Calculated properties

1. clean NiSi(010) surface (indexed in Pnma with b as the shortest axis), surface Ni atom (bonded to 4 Si, and to Cl and W of the adsorbate; 0.4 Å above the adsorbate-free surface's top heavy atom) beside reacted WCl6 (split into Cl4W (on Ni and Si) and 2 × Cl (on Si)), coverage 0.89 per nm²: r2SCAN ΔSCF on r2SCAN+rVV10 geometries (remark: its lab check passed, but had no case like this; the thin slab distorts; the surface is metastable, as it has a lower form; other products may be lower) core-level Ni 2p3/2 binding-energy shift (relative to the substrate's own line) -0.74 eV, initial-state part of the Ni 2p3/2 shift (relative to the substrate's own line) -0.57 eV, final-state (screening) part of the Ni 2p3/2 shift (relative to the substrate's own line) -0.17 eV